Calculations on FrBa₂Zn₂F₉ in R3m with r²SCAN yield an average QTAIM atomic volume of Fr of 30.0 Å³, an average QTAIM atomic volume of Ba of 23.4 Å³, an average QTAIM atomic volume of Zn of 8.7 Å³ and an average QTAIM atomic volume of F of 13.6 Å³.
Calculations on SrTl₂Po₂ in R-3m with r2SCAN+rVV10 yield an average QTAIM atomic volume of Sr of 21.7 Å³, an average QTAIM atomic volume of Tl of 32.0 Å³ and an average QTAIM atomic volume of Po of 51.5 Å³.